DFT results

Compound  Case  Functional  Distance from Zr to N (the 3 nearest N) [Å]  Stretching force constant between Zr and N (the 3 nearest N) [eV/Å²]  Distance from Zr to N (the 4th nearest N) [Å]  Stretching force constant between Zr and N (the 4th nearest N) [eV/Å²]
wurtzite aluminium nitride  point defect Zr_Al, charge state +1  PBEsol  2.03  14.8  2.06  11.8